Computed values

Sc₃InAl₂N₆ [Pmmm], point defect Ge_Al, 1 in 8 / DFT-PBEsol (remark: doubtful) / total magnetization of the cell: 0.330 Bohr magnetons / maximum atom-resolved spin moment: 0.058 Bohr magnetons
Ga₃AlN₂P₂ [Amm2], point defect Hg_Al, 1 in 4 / DFT-HSE06 (remark: doubtful: the k-mesh, or the interpolation on it, may be too coarse) / total magnetization of the cell: 0.000 Bohr magnetons / maximum atom-resolved spin moment: 0.000 Bohr magnetons
Zr₃S₄Se₂ [P3̄m1], substitutional vanadium impurity at the zirconium site (next to 6 S), 16.7% V / PBEsol+SOC / total magnetization of the cell: 1.016 Bohr magnetons / maximum atom-resolved spin moment: 1.328 Bohr magnetons / maximum magnitude of the site-projected orbital moment: 0.031 Bohr magnetons
W₅Cr₃N₈ [P3m1], point defect Ti_Cr (site 1 of 3), 16.7% Ti / HISS / total magnetization of the cell: 10.38 Bohr magnetons / maximum atom-resolved spin moment: 2.161 Bohr magnetons
Sc₂O₂ClBr, point defect Te_Br in a sheet, 1 in 4 / r2SCAN+D3(BJ) / total magnetization of the cell: 1 Bohr magnetons / maximum atom-resolved spin moment: 0.591 Bohr magnetons
ScAlNb₂O₈ [Cm], point defect Al_Nb⁰ (5-fold site), 36-atom cell / r2SCAN+D3(BJ) / total magnetization of the cell: 0.000 Bohr magnetons / maximum atom-resolved spin moment: 0.757 Bohr magnetons
zinc-blende HgSe [F-43m], Ir substituting for Hg, 1 in 16 / DFT-r2SCAN (remark: doubtful: the moment doesn't fit the electron count, so bands are partly filled on this k-mesh) / total magnetization of the cell: 2.037 Bohr magnetons / maximum atom-resolved spin moment: 1.011 Bohr magnetons
ScNiNO [Pmmm], point defect Oᵢ⁰, 32-atom cell / DFT-r2SCAN / total magnetization of the cell: 0.000 Bohr magnetons / maximum atom-resolved spin moment: 1.524 Bohr magnetons
KAsS₃ [P1], point defect Cl_S (2-fold site), 1 in 18 / DFT-r2SCAN / total magnetization of the cell: 1 Bohr magnetons / maximum atom-resolved spin moment: 0.315 Bohr magnetons
Ag2TlBiCl6 [R3], neutral Ag vacancy (site 1 of 2), 30-atom cell / DFT-PBEsol (remark: doubtful) / total magnetization of the cell: 0.349 Bohr magnetons / maximum atom-resolved spin moment: 0.056 Bohr magnetons
A-type La₂O₃, point defect Cd_La, 1 in 18 / DFT-r2SCAN / total magnetization of the cell: 1 Bohr magnetons / maximum atom-resolved spin moment: 0.176 Bohr magnetons
GaAl₄BN₆ [P3], point defect C_N (site 1 of 4), 1 in 18 / rSCAN / total magnetization of the cell: 1 Bohr magnetons / maximum atom-resolved spin moment: 0.329 Bohr magnetons
Ga₄Al₃P₃As₄ [Cm], point defect Hg_Al (next to 2 As and 2 P), 1 in 6 / mBEEF (remark: doubtful) / total magnetization of the cell: 0.445 Bohr magnetons / maximum atom-resolved spin moment: 0.049 Bohr magnetons
La₃BiO₆ [R3̄], point defect P_O (site 2 of 2), 1 in 24 / DFT-r2SCAN / total magnetization of the cell: 1 Bohr magnetons / maximum atom-resolved spin moment: 0.540 Bohr magnetons
2H-YCuO₂, point defect Ir_Cu, 12.5% Ir / DFT-r2SCAN / total magnetization of the cell: 2 Bohr magnetons
YAlO₃ perovskite, point defect Se_Al, 1 in 8 / DFT-PBEsol / total magnetization of the cell: 1 Bohr magnetons / maximum atom-resolved spin moment: 0.309 Bohr magnetons